beta-Ga2O3 [C2/m], C hopping between interstitial positions, path: the lowest for long-range travel along one line, charge +4 by r2SCAN meta-GGA (remark: a rival form or path lies close; not checked against measurements) -> lowest principal component of the activation elastic dipole tensor, transition state minus the orientation average of the ground state (positive if the crystal expands) -4.5 eV, intermediate principal value of the saddle-point elastic dipole tensor relative to the orientation-averaged ground state (positive = expansive) -0.9 eV, maximum eigenvalue of the elastic dipole difference P_saddle − ⟨P_gs⟩, with ⟨ ⟩ the average over orientations (positive = expansive) 4.1 eV
rock-salt MgO, P hopping between interstitial positions, path: the lowest for long-range travel, charge +3 by DFT (PBEsol) (remark: a rival form or path lies close; not checked against measurements) -> lowest principal component of the activation elastic dipole tensor, transition state minus the orientation average of the ground state (positive if the crystal expands) -5.4 eV, intermediate principal value of the saddle-point elastic dipole tensor relative to the orientation-averaged ground state (positive = expansive) 3.7 eV, maximum eigenvalue of the elastic dipole difference P_saddle − ⟨P_gs⟩, with ⟨ ⟩ the average over orientations (positive = expansive) 11.6 eV
diamond cubic Si [Fd-3m], diffusion of the Sn(Si)-Vac(Si) complex, path: the lowest for long-range travel, charge -1 by HSE06 hybrid DFT (remark: the same calculation in r2SCAN missed its lab check) -> lowest principal component of the activation elastic dipole tensor, transition state minus the orientation average of the ground state (positive if the crystal expands) -16.3 eV, intermediate principal value of the saddle-point elastic dipole tensor relative to the orientation-averaged ground state (positive = expansive) 0.8 eV, maximum eigenvalue of the elastic dipole difference P_saddle − ⟨P_gs⟩, with ⟨ ⟩ the average over orientations (positive = expansive) 6.6 eV
ferroelectric orthorhombic HfO2, Fe hopping between interstitial positions, path: the lowest for long-range travel along one line, charge 0 by r2SCAN meta-GGA (remark: the supercell may bias an open shell's anisotropy; not checked against measurements) -> lowest principal component of the activation elastic dipole tensor, transition state minus the orientation average of the ground state (positive if the crystal expands) -4.9 eV, intermediate principal value of the saddle-point elastic dipole tensor relative to the orientation-averaged ground state (positive = expansive) -1.6 eV, maximum eigenvalue of the elastic dipole difference P_saddle − ⟨P_gs⟩, with ⟨ ⟩ the average over orientations (positive = expansive) 14.2 eV
bixbyite In2O3 [Ia-3], La migration by the vacancy mechanism, path: the lowest for long-range travel, on In's site, paired with a vacancy of In, charge -3 by HSE06 hybrid DFT (remark: a rival form or path lies close; not checked against measurements) -> lowest principal component of the activation elastic dipole tensor, transition state minus the orientation average of the ground state (positive if the crystal expands) -2.5 eV, intermediate principal value of the saddle-point elastic dipole tensor relative to the orientation-averaged ground state (positive = expansive) 4.6 eV, maximum eigenvalue of the elastic dipole difference P_saddle − ⟨P_gs⟩, with ⟨ ⟩ the average over orientations (positive = expansive) 10.9 eV
α-Al2O3, H hopping between interstitial positions, path: the lowest for long-range travel, charge -1 by DFT (PBEsol) (remark: not checked against measurements) -> lowest principal component of the activation elastic dipole tensor, transition state minus the orientation average of the ground state (positive if the crystal expands) -7.2 eV, intermediate principal value of the saddle-point elastic dipole tensor relative to the orientation-averaged ground state (positive = expansive) 7.8 eV, maximum eigenvalue of the elastic dipole difference P_saddle − ⟨P_gs⟩, with ⟨ ⟩ the average over orientations (positive = expansive) 9.7 eV
3C-SiC, Fe hopping between interstitial positions, path: the lowest for long-range travel, charge 0 by DFT (PBEsol) (remark: not checked against measurements) -> lowest principal component of the activation elastic dipole tensor, transition state minus the orientation average of the ground state (positive if the crystal expands) -7.1 eV, intermediate principal value of the saddle-point elastic dipole tensor relative to the orientation-averaged ground state (positive = expansive) 6.7 eV, maximum eigenvalue of the elastic dipole difference P_saddle − ⟨P_gs⟩, with ⟨ ⟩ the average over orientations (positive = expansive) 20.8 eV
Mo [Im-3m], diffusion of the Al(Mo)-Vac(Mo) complex, path: the lowest for long-range travel by RPBE (remark: a rival form or path lies close; the same calculation in PBEsol missed its lab check) -> lowest principal component of the activation elastic dipole tensor, transition state minus the orientation average of the ground state (positive if the crystal expands) -4.1 eV, intermediate principal value of the saddle-point elastic dipole tensor relative to the orientation-averaged ground state (positive = expansive) 0.8 eV, maximum eigenvalue of the elastic dipole difference P_saddle − ⟨P_gs⟩, with ⟨ ⟩ the average over orientations (positive = expansive) 2.7 eV
beta-Si3N4, P hopping between interstitial positions, path: the lowest for long-range travel along one line, charge -1 by r2SCAN meta-GGA (remark: not checked against measurements) -> lowest principal component of the activation elastic dipole tensor, transition state minus the orientation average of the ground state (positive if the crystal expands) -12.9 eV, intermediate principal value of the saddle-point elastic dipole tensor relative to the orientation-averaged ground state (positive = expansive) 0.7 eV, maximum eigenvalue of the elastic dipole difference P_saddle − ⟨P_gs⟩, with ⟨ ⟩ the average over orientations (positive = expansive) 4.4 eV
wurtzite ZnO [P63mc], Ga migration by the vacancy mechanism, path: the lowest for long-range travel within one plane, on Zn's site, paired with a vacancy of Zn, charge -1 by DFT (PBEsol) (remark: a rival form or path lies close; not checked against measurements) -> lowest principal component of the activation elastic dipole tensor, transition state minus the orientation average of the ground state (positive if the crystal expands) -10.2 eV, intermediate principal value of the saddle-point elastic dipole tensor relative to the orientation-averaged ground state (positive = expansive) -4.3 eV, maximum eigenvalue of the elastic dipole difference P_saddle − ⟨P_gs⟩, with ⟨ ⟩ the average over orientations (positive = expansive) -1.1 eV
zinc-blende Si0.5Ge0.5, Cr hopping between interstitial positions, an ordered alloy, path: the lowest for long-range travel, charge +1 by r2SCAN meta-GGA (remark: a rival form or path lies close; not checked against measurements) -> lowest principal component of the activation elastic dipole tensor, transition state minus the orientation average of the ground state (positive if the crystal expands) 0.5 eV, intermediate principal value of the saddle-point elastic dipole tensor relative to the orientation-averaged ground state (positive = expansive) 4.1 eV, maximum eigenvalue of the elastic dipole difference P_saddle − ⟨P_gs⟩, with ⟨ ⟩ the average over orientations (positive = expansive) 4.1 eV